orthorhombic La₄Ir₃Zn (Pmm2, orthorhombic) by vdW-DF-cx -> calculated band gap 0.00 eV
Ta4NbFe (C2/m) by r2SCAN+rVV10 -> calculated band gap 0.00 eV
YNi2Ga (P63/mmc), -4.5% biaxial strain in the (0001) plane by TPSS -> calculated band gap 0.00 eV
hexagonal W₂GaC (P6₃/mmc, hexagonal), on the lattice of Cr2GaC by optB88-vdW -> calculated band gap 0.00 eV
tetragonal NpCuSbO (P4/nmm, tetragonal) by HSE06 -> calculated band gap 0.00 eV
orthorhombic Hf₂PdN (Cmcm, orthorhombic), +1% uniaxial strain along [100] by HSE12s -> calculated band gap 0.00 eV
triclinic Sc₂Al₃SiGe (P1, triclinic) by HSE06 -> calculated band gap 0.00 eV
Rh2AgGe (Pm-3m) by HISS+SOC -> calculated band gap 0.00 eV
CuAu-type NbIr, -2.4% biaxial strain in the (100) plane by LDA -> calculated band gap 0.00 eV; vs measured: unstrained NbIr (phase not stated): band gap 0 eV (a metal, no gap)
hexagonal Mn₆ZnSn (P6̄m2, hexagonal), on the lattice of Mn6ZnGe by r2SCAN -> calculated band gap 0.00 eV
Ga2AlP3 (Cm), at 3 GPa by HSE06@PBE -> calculated band gap 2.20 eV
orthorhombic CaPb₂Te₃ (Immm, orthorhombic), +0.5% uniaxial strain along [010] by PBEsol -> calculated band gap 0.99 eV